## amorphous SiO2 with 4.1 Si-CH3 groups/nm², C atom (in CH3; bonded to 3 H, and to Si of the surface) of reacted GaMe3 (split into C2H6Ga (on O) and CH3 (on Si)), coverage 0.69 per nm²
r2SCAN ΔSCF on r2SCAN+rVV10 geometries results
remark: its lab check passed, but had no case like this; one small patch, and a learned potential made the glass; other products may be lower
E_B(C 1s) (adsorbate-free surface E_vac = 0, calibrated to one experimental line): 289.28 eV